Calculated properties

InGaZnO4 quenched into the amorphous state at 3 K ps⁻¹, O atom (bonded to 3 In and 1 Ga; 3.09 Å from the defect) at an O vacancy (charge +2; the missing O was bonded to 1 In and 2 Ga; nearest metals Ga at 2.4 Å, Zn at 2.7 Å, Ga at 2.7 Å, In at 2.8 Å and Zn at 2.8 Å); DFT (r2SCAN) (remark: not checked against measurements; a learned potential made the glass; without the cell's charged background, about 0.2 eV higher per unit of positive charge; with the core hole its sign may differ); O 1s BE shift (initial state only) vs. mean O BE of the defect-free film 0.87 eV; ΔEB(O 1s, initial state) with respect to the same site in the defect-free cell 0.00 eV